First-principles data

orthorhombic chromium antimony trisulfide (Pnma, #62) was studied in r²SCAN+rVV10 shifted to the HSE06 gap, where its refractive index in the long-wavelength limit equals 3.18, its high-frequency dielectric constant equals 10.1, its optical constant n at 589 nm equals 3.79, its zero-frequency electronic birefringence Δn(0) equals 0.144, its Δn(589 nm) equals 0.266 and its absorption threshold for vertical transitions at α = 1 μm⁻¹ equals 2.20 eV.
Within r²SCAN shifted to the HSE06 gap, K2CeUO6 (Fm-3m) is found to have a refractive index in the long-wavelength limit of 2.05, a high-frequency dielectric constant of 4.21, an optical constant n at 589 nm of 2.12, a ν_d of 19, an absorption threshold for vertical transitions at α = 1 μm⁻¹ of 4.08 eV and a calculated absorption onset relative to the band gap of 0.27 eV.
Within r²SCAN shifted to the HSE06 gap, trigonal F6Mg2Sr (P-31m, #162) is found to have a refractive index in the long-wavelength limit of 1.38, a high-frequency dielectric constant of 1.91, an optical constant n at 589 nm of 1.39, a zero-frequency electronic birefringence Δn(0) of 0.000, a Δn(589 nm) of 0.000 and a ν_d of 120.
Within r²SCAN shifted to the HSE06 gap, trigonal O9P3Sn (P312, #149) is found to have a refractive index in the long-wavelength limit of 1.56, a high-frequency dielectric constant of 2.45, an optical constant n at 589 nm of 1.58, a zero-frequency electronic birefringence Δn(0) of 0.048, a Δn(589 nm) of 0.053 and a ν_d of 45.
SrCaMnWO6 (F-43m) was studied in r²SCAN+U shifted to the HSE06 gap, where its refractive index in the long-wavelength limit equals 2.11, its high-frequency dielectric constant equals 4.46, its optical constant n at 589 nm equals 2.19, its absorption threshold for vertical transitions at α = 1 μm⁻¹ equals 2.75 eV, its calculated absorption onset relative to the band gap equals 0.17 eV and its absorption threshold for vertical transitions at α = 10 μm⁻¹ equals 4.39 eV.
trigonal Cl6PbTlU (P-31c, #163) was studied in r²SCAN+U shifted to the HSE06 gap, where its refractive index in the long-wavelength limit equals 1.85, its high-frequency dielectric constant equals 3.41, its optical constant n at 589 nm equals 1.91, its zero-frequency electronic birefringence Δn(0) equals 0.050, its Δn(589 nm) equals 0.059 and its ν_d equals 15.
Within r²SCAN+U+rVV10 shifted to the HSE06 gap, monoclinic F6Hg3O2V (C2/m, #12) is found to have a refractive index in the long-wavelength limit of 1.91, a high-frequency dielectric constant of 3.66, an optical constant n at 589 nm of 1.97, a zero-frequency electronic birefringence Δn(0) of 0.239, a Δn(589 nm) of 0.275 and an absorption threshold for vertical transitions at α = 1 μm⁻¹ of 2.87 eV.
orthorhombic CaMn3O12Sr3Ti (Pma2, #28) was studied in r²SCAN+U shifted to the HSE06 gap, where its refractive index in the long-wavelength limit equals 2.50, its high-frequency dielectric constant equals 6.23, its optical constant n at 589 nm equals 2.81, its zero-frequency electronic birefringence Δn(0) equals 0.037, its Δn(589 nm) equals 0.106 and its absorption threshold for vertical transitions at α = 1 μm⁻¹ equals 2.32 eV.